With WC, we obtain for In substituting for Au in Ca2Pd3AuSi4 (P-4m2) (1 in 4) (remark: doubtful: it includes the strain energy of another functional's geometry) a substitutional energy of 0.9 eV.
With DFT-HSE06, we obtain for tetragonal V2ScLaO8 (I-4m2, no. 119) a heat of formation of -3.1 eV per atom.
With DFT-r2SCAN, we obtain for a niobium substitutional on titanium (Nb_Ti) (site 3 of 7) in tetragonal Al4Cu3Ti7 (P4mm, no. 99) (7.14% Nb substitution) a N(E) within ~0.4 eV of EF of 0.874 states/eV per atom.
Calculations on a neutral zirconium monovacancy (V_Zr) in tetragonal ordered Zr0.5Ti0.5Fe (P4/mmm, no. 123) (supercell size: 32 atoms) with DFT-r2SCAN (remark: doubtful: the average over energy may be far from the value at the Fermi level itself, and can even change the other way) yield a N(E) within ~0.4 eV of EF of 0.485 states/eV per atom.
Calculations on rhombohedral ordered Sn0.25Ge0.75S0.5Se0.5(11-20) (R3m, no. 160) (t_film = 9.8 Å) with DFT-r2SCAN yield an IP of 4.6 eV.
With DFT-PBEsol, we obtain for a (101)-oriented slab of WGe2 (approximately 12 Å thick, with Si on the outermost Ge sites) a N(E) within ~0.2 eV of EF of 0.427 states/eV per atom.
With DFT-PBEsol, we obtain for tetragonal BiGaIn6 (P4/mmm, no. 123) a reflectivity at 589 nm of 85.72 %, a real refractive index (589 nm) of 1.568, a k at 589 nm of 6.109, a real refractive index (193 nm) of 0.138 and a k at 193 nm of 1.931.
With DFT-PBEsol, we obtain for tetragonal AlTi3(100) (I4/mmm, no. 139) (t_film = 3.9 Å) a work function Φ of 3.8 eV.
Calculations on a nickel substitutional on silver (Ni_Ag) in tetragonal CdCuAgGeSe4 (I-4, no. 82) (1 in every 4 substituted) with r2SCAN+rVV10 yield a M_tot per cell of 1.074 μB and a maximum local spin moment of 0.897 μB.
With HISS, we obtain for trigonal ScY3C2Se2(11-20) (P3m1, no. 156) (t_film = 9.1 Å) (remark: doubtful: it includes the strain energy of another functional's geometry) a surface energy σ of 1.5 J m⁻².
Calculations on trigonal BiZnSrH (P3m1, no. 156) with PET-OMat-S (machine-learned potential) (remark: without LO-TO splitting) yield a highest phonon wavenumber at q = 0 (without LO–TO splitting) of 1205 cm⁻¹.
With DFT-PBEsol, we obtain for an aluminum substitutional on zinc (Al_Zn) in tetragonal ZnCu2Pd9 (P4/mmm, no. 123) (1 in every 4 substituted) a substitutional energy of -1.2 eV.
With DFT-PBEsol, we obtain for cubic InFe2Nb (Fm-3m, no. 225) a bulk elastic modulus of 213 GPa.
Calculations on a two-dimensional (2D) nanosheet of monoclinic BiSBr (P2_1/m, no. 11) (5 layers thick) with rVV10 yield an IP of 6.5 eV.
Calculations on trigonal In3Rh2(0001) (P-3m1, no. 164) (t_film = 21.9 Å) with DFT-PBEsol yield a N(E) within ~0.2 eV of EF of 0.541 states/eV per atom.
Calculations on the (001) surface of Mn2Fe (C2/c) (9.8 Å film) with vdW-DF-cx (remark: doubtful: it includes the strain energy of another functional's geometry) yield a surface energy σ of 3.5 J m⁻².
Calculations on a (101)-oriented slab of PtIr2Ti3 (t_film ≈ 11 Å, surface ∥ parent {301}_tet, Ni replacing the outermost Ir) with DFT-PBEsol yield a N(E) within ~0.2 eV of EF of 1.105 states/eV per atom.
Calculations on monoclinic Co2Ir3Ru2(100) (C2/m, no. 12) (t_film = 4.3 Å) with DFT-PBEsol yield a surface energy σ of 2.8 J m⁻².
With r2SCAN+D3(BJ)+SOC, we obtain for tetragonal PdV(001) (P4/nmm, no. 129) (t_film = 17.8 Å) a surface energy σ of 2.3 J m⁻².
With DFT-PBEsol, we obtain for an arsenic substitutional on nitrogen (As_N) (site 4 of 8) in monoclinic Sc5Y3N8 (Cm, no. 8) (1 in every 16 substituted) a N(E) within ~0.4 eV of EF of 0.072 states/eV per atom.
With r2SCAN+SOC, we obtain for orthorhombic AuV2S4(110) (Imm2, no. 44) (t_film = 15.3 Å) a work function Φ of 5.0 eV.
With optPBE-vdW, we obtain for tetragonal ordered Mg0.5Zn2.5Hf2 (P4/mmm, no. 123) (remark: doubtful: it includes the strain energy of another functional's geometry) a heat of formation of -0.2 eV per atom.
With DFT-r2SCAN, we obtain for Nb2Mo16C9 (Cm) (far pair) a lattice parameter a of 10.95 angstrom, a unit-cell edge length b of 9.056 angstrom, a unit-cell edge length c of 7.058 angstrom and a d_min(Nb–Nb) of 4.771 angstrom.
With LAK, we obtain for BaSbP2 (C2/m) a N(E) within ~0.4 eV of EF of 0.043 states/eV per atom.
With DFT-r2SCAN, we obtain for a cobalt substitutional on gallium (Co_Ga) (4-fold site) in monoclinic VGa4O8 (C2/m, no. 12) (1 in every 8 substituted) a substitutional energy of 2.5 eV.
With PET-OMat-S (machine-learned potential), we obtain for tetragonal ordered CsCaAs0.5Sb0.5 (P4mm, no. 99) a Hill-averaged shear modulus GH of 9.53 GPa, a VRH-averaged elastic modulus E of 24.06 GPa, an elastic constant C11 of 36.47 GPa, an elastic constant C12 of 6.18 GPa, an elastic constant C13 of 10.54 GPa and an elastic constant C33 of 25.23 GPa.
Calculations on monoclinic ordered In0.875Ga0.125P0.75Sb0.25 (Cm, no. 8) with DFT-HSE06 yield a calculated maximum gap around the Fermi energy of 0.962 eV and a calculated gap between the highest occupied and lowest unoccupied levels of 0.962 eV.
Calculations on tetragonal CuPdBaSb2 (P4/nmm, no. 129) with DFT-r2SCAN yield a heat of formation of -0.7 eV per atom.
With DFT (LDA), we obtain for tetragonal CuMoTi (P4/nmm, no. 129) (remark: doubtful: it includes the strain energy of another functional's geometry) a heat of formation of -0.2 eV per atom.
With r2SCAN+D3(BJ)+SOC, we obtain for tetragonal Ga3PdIr2 (P4/mmm, no. 123) a mean atomic volume of 14 Å^3/atom.
With DFT-r2SCAN, we obtain for trigonal Cd3SSe2 (P3m1, no. 156) a lattice parameter a of 4.283 angstrom and a unit-cell edge length c of 20.96 angstrom.
Calculations on the (100) surface of Sr3AsSb (Pmmn) (9.5 Å film) with DFT (LDA) yield a conduction band minimum below the vacuum level of 2.2 eV.